AuPd$_6$La$_2$B (space group C2/m); r²SCAN; ρλ product along the least favorable axis 33.5 ×10⁻¹⁶ Ω m²
ReNaKCl$_6$ (space group P-31c); r²SCAN+rVV10; mean atoms-in-molecules (AIM) charge on K 0.87 e; mean atoms-in-molecules (AIM) charge on Na 0.88 e; mean atoms-in-molecules (AIM) charge on Re 1.85 e; mean atoms-in-molecules (AIM) charge on Cl -0.60 e
Au$_{10}$Cu$_2$La (space group Fmmm); r²SCAN; La 5d PDOS at E$_F$ (states/eV/La atom) 0.59; La 4f PDOS at E$_F$ (states/eV/La atom) 0.093; Cu 3d PDOS at E$_F$ (states/eV/Cu atom) 0.13; Au 5d PDOS at E$_F$ (states/eV/Au atom) 0.082
CuAgBaSe$_2$ (space group Cmme); r²SCAN+rVV10; electron effective mass along c 0.34 m₀; electron effective mass m$_e$* along the a direction 0.39 m₀; electron m* (∥ b) 2.8 m₀